Simulation summary

According to r²SCAN, tetragonal Ti$_{2}$VAu [No. 131] has an enthalpy of formation of -0.32 eV per atom.